First-principles data

Q: What does MS1 give for orthorhombic Al₄HgZnPt₁₀ [Immm] (remark: doubtful: it includes the strain energy of another functional's geometry)?
A: The formation energy is -0.8 eV per atom.

Task: estimate the PBEsol result for tetragonal ordered Cu₄Si₀.₅Ge₀.₅ [P4/m].
Answer: volume 12 Å³ per atom